DFT results

Crystal & Space group & Functional & Bulk modulus [GPa] \\
\hline
SrRuGe3 & I4mm, tetragonal & GGA-PBEsol & 90 \\
Hf4Se7S & Pm & HSE06+D3(BJ) & 43 \\
Pd9SnPb2 & P-3m1, trigonal & MACE-MPA-0 (machine-learned potential) & 141 \\
Cd2SiGeP3As & P1, triclinic & PET-MAD-S 1.6 (machine-learned potential) & 71 \\